DFT results

compound & symmetry & system & functional & ionization potential [eV] \\
\hline
orthorhombic Ba$_{2}$CoO$_{4}$(001) & Pnma & - & DFT (r2SCAN) & 3.4 \\
rhombohedral LiSbO$_{3}$(0001) & R$\bar{3}$ & - & DFT (r2SCAN) & 7.2 \\
tetragonal PtCrSbO$_{6}$(110) & P4$_{2}$nm & - & DFT (r2SCAN) & 6.7 \\
orthorhombic BiIn$_{2}$Se$_{4}$I(001) & Pnma & - & r2SCAN+rVV10 & 5.7 \\
tetragonal KLiS(001) & P4/nmm & - & DFT (r2SCAN) & 2.8 \\
monoclinic Sr$_{3}$MgSi$_{2}$O$_{8}$(310) & C2/c & - & DFT (r2SCAN) & 6.0 \\
orthorhombic Cu$_{3}$VTe$_{2}$Se$_{2}$(110) & Cmm2 & - & DFT (r2SCAN) & 4.4 \\
Li4PdCrO6 & C2 & (10-1) surface & r2SCAN+rVV10 & 5.5 \\
tetragonal Mg$_{2}$FeF$_{6}$(110) & P4$_{2}$/mnm & - & r2SCAN+U & 5.7 \\
tetragonal CsCuO(110) & I4/mmm & - & r2SCAN+rVV10 & 2.3 \\
B3 MgS(110) & - & - & DFT (r2SCAN) & 6.6 \\
CuTaO3 & R-3c & (10-10) surface & DFT (r2SCAN) & 4.8 \\
monoclinic Li$_{2}$RuO$_{3}$(10$\bar{1}$) & C2/m & - & DFT (r2SCAN) & 4.4 \\
ilmenite-type MnGeO$_{3}$(0001) & R$\bar{3}$ & - & DFT (r2SCAN) & 4.1 \\
rhombohedral Pb$_{3}$(AsO$_{4}$)$_{2}$(0001) & R$\bar{3}$m & - & DFT (r2SCAN) & 5.5 \\
O'3-NaNiO$_{2}$(10$\bar{1}$) & C2/m & - & r2SCAN+U+rVV10 & 4.8 \\
triclinic Ba$_{3}$(PSe$_{4}$)(PO$_{4}$) & P$\bar{1}$ & (001) surface plane & r2SCAN+rVV10 & 5.2 \\
Ca5P8 & C2/m & (131) surface & DFT (r2SCAN) & 4.4 \\
orthorhombic Cd$_{2}$ZnSe$_{3}$(100) & Imm2 & - & DFT (r2SCAN) & 5.9 \\
monoclinic Ca$_{3}$Al$_{2}$P$_{4}$(10$\bar{1}$) & C2/c & - & DFT (r2SCAN) & 4.3 \\
tetragonal BiCu$_{2}$O$_{4}$(211) & I4$_{1}$/a & - & r2SCAN+rVV10 & 5.4 \\
trigonal KP$_{3}$O$_{8}$(0001) & P$\bar{3}$ & - & DFT (r2SCAN) & 6.0 \\
tetragonal Mg$_{2}$HgSe$_{3}$(001) & I$\bar{4}$m2 & - & r2SCAN+rVV10 & 6.1 \\
orthorhombic Cs$_{2}$LiVO$_{4}$(010) & Cmc2$_{1}$ & - & DFT (r2SCAN) & 4.2 \\
tetragonal Sr$_{3}$Cu$_{2}$Sc$_{2}$O$_{5}$S$_{2}$(001) & I4/mmm & - & DFT (r2SCAN) & 5.2 \\
hexagonal WN$_{2}$(10$\bar{1}$0) & P6$_{4}$22 & - & DFT (r2SCAN) & 6.3 \\
tetragonal Li$_{2}$PbGeS$_{4}$(101) & I$\bar{4}$2m & - & DFT (r2SCAN) & 5.4 \\
tetragonal HgCdSe$_{2}$(001) & P$\bar{4}$m2 & - & r2SCAN+rVV10 & 5.9 \\
monoclinic PdV$_{2}$O$_{6}$(021) & C2/c & - & DFT (r2SCAN) & 6.8 \\
orthorhombic YAlGeO$_{5}$(201) & Pbam & - & DFT (r2SCAN) & 6.2 \\
tetragonal AgAlSnS$_{4}$(110) & P4$_{1}$22 & - & DFT (r2SCAN) & 5.8 \\
trigonal K$_{2}$NaCl$_{3}$(10$\bar{1}$2) & P$\bar{3}$m1 & - & DFT (r2SCAN) & 6.6 \\